Computed values

[rev-vdW-DF2] adsorbed H atom on the Si-terminated NiSi2(111) surface precovered with 5.2 CH3/nm², slab cell with a surface area of 1.15 nm²: shortest H–Si bond length between adsorbate and surface = 1.51 Å
[rev-vdW-DF2] atomic H adsorbate on the Si termination of Mo3Si(110) after preadsorption of N to an areal density of 14.8 atoms/nm², slab cell with a surface area of 1.35 nm² (remark: the surface itself rearranges; the layer rearranges into a lower form than its reference; the layer has a lower arrangement that the search missed; may include a further rebuilding of the surface): shortest H–Si bond length between adsorbate and surface = 1.48 Å
[rev-vdW-DF2] adsorbed atomic H on Si-terminated, (112)-oriented tetragonal WSi2 predosed with F to a coverage of 14.5 × 10¹⁴ atoms/cm², slab cell with a surface area of 1.24 nm² (remark: the surface itself rearranges; the layer rearranges into a lower form than its reference; the layer has a lower arrangement that the search missed; may include a further rebuilding of the surface): shortest H–Si bond length between adsorbate and surface = 1.62 Å, shortest H–W bond length between adsorbate and surface = 1.90 Å
[r²SCAN+rVV10] adsorption structure of Si2H6 on bare, non-hydroxylated β-Si3N4(0001), molecular adsorption, coverage 0.67 nm⁻² (remark: the surface is metastable, as it has a lower form; at best metastable, as a reacted form is lower in r2SCAN+rVV10): shortest bond from adsorbate H to surface Si = 1.65 Å, largest Δd(Si-H) on adsorption = 0.075 Å, largest-magnitude change in Si-Si bond length on adsorption (signed) = -0.001 Å